Simulation summary

Crystal & Method & Remark & Result \\
\hline
Pt adatom on free-standing single-layer 1H-MoS$_2$ under 2% biaxial tensile strain, with one S vacancy in the top face and one in the bottom face as close as possible & r2SCAN+rVV10 & this method missed its lab check; the top is a crossing of two electronic states & energy relative to the free atom (at the transition state for passing through) -4.37 eV; energy relative to bulk Pt (at the transition state for passing through) 1.74 eV; energy relative to an adatom on the pristine sheet (at the transition state for passing through) -1.11 eV \\
single Ta atom on free-standing monolayer 1H-MoTe$_2$ with one Te of the top layer substituted by O & HSE06+rVV10 on r2SCAN+rVV10 geometries & the same calculation in r2SCAN+rVV10 missed its lab check; the top is a crossing of two electronic states; the path crosses beside the opening & energy relative to the free atom (at the transition state for passing through) -2.33 eV; energy relative to an adatom on the pristine sheet (at the transition state for passing through) 0.08 eV \\
lone vanadium atom on a free-standing one-layer 1T-PtS$_2$ membrane with one missing S atom in the top face & r2SCAN+rVV10 & this method missed its lab check & energy relative to the free atom (at the transition state for passing through) -3.25 eV; energy relative to bulk V (at the transition state for passing through) 1.66 eV \\
single Sr atom on suspended 1H-MoS$_2$ monolayer with three S-column vacancies surrounding a single ring & r2SCAN+rVV10 & this method missed its lab check & energy relative to the free atom (at the transition state for passing through) -0.31 eV; energy relative to bulk Sr (at the transition state for passing through) 1.67 eV; energy relative to an adatom on the pristine sheet (at the transition state for passing through) 1.45 eV \\
Zr/1H-MoSe$_2$ free-standing monolayer with a four-Se vacancy cluster made of two adjacent empty columns (one Zr atom) & RPBE on r2SCAN+rVV10 geometries & the same calculation in r2SCAN+rVV10 missed its lab check & energy relative to the free atom (at the transition state for passing through) -5.15 eV; energy relative to an adatom on the pristine sheet (at the transition state for passing through) -3.27 eV \\
one C atom interacting with a free-standing 1H-WSe$_2$ monolayer containing one V_Se on its top face & HSE06-D3(BJ) on r2SCAN+rVV10 geometries & r2SCAN+rVV10 missed the one such barrier measured; bonds of the sheet break open; partly strain, at r2SCAN+rVV10's lattice constant & energy relative to the free atom (at the transition state for passing through) -2.47 eV \\